Simulation summary

At the r2SCAN + Landauer transport level, F at the Σ9 (114)[1-10] symmetric tilt grain boundary in bcc W (interstitial, 2.35 solute atoms per nm²) (remark: this method missed its lab check on pure metals' clean boundaries; the functionals differ widely on the added resistance; may not be converged) shows a specific resistance added to the clean boundary's of 0.41 fΩ m², a specific resistance of 1.73 fΩ m², a mean electron reflection probability of 60.1 % and a Landauer conductance per area of 0.3468 ×10¹⁵ S/m².

At the r2SCAN + Landauer transport level, Zn at the Σ5 (001) twist grain boundary in fcc Ir (substituting for Ir, 2.71 solute atoms per nm²) (remark: this method missed its lab check on pure metals' clean boundaries; may not be converged) shows a specific resistance added to the clean boundary's of 0.198 fΩ m², a specific resistance of 0.802 fΩ m², a mean electron reflection probability of 61.9 % and a Landauer conductance per area of 0.7720 ×10¹⁵ S/m².

At the PBEsol + Landauer transport level, Mg at the Σ13 (431)[-111] symmetric tilt grain boundary in fcc Cu (substituting for Cu, 3.07 solute atoms per nm²) (remark: the same calculation in r2SCAN missed its lab check on pure metals' clean boundaries; may not be converged) shows a specific resistance added to the clean boundary's of 0.001 fΩ m², a specific resistance of 0.141 fΩ m², a mean electron reflection probability of 14.1 % and a Landauer conductance per area of 0.9949 ×10¹⁵ S/m².